Simulation summary

Y2Ga2AlSb5 (R3m)
functional: r2SCAN+D3(BJ)
me*: 0.08 m0

BeZnSe2 (P-4m2)
functional: r2SCAN meta-GGA
calculated energy band gap: 3.02 eV

CdH4O2Br2 (C2/m), on the lattice of MgH4O2Br2
functional: GGA-PBEsol
calculated minimum direct energy gap: 3.380 eV

PdAu4In (P-1)
functional: HSEsol
calculated energy band gap: 0.00 eV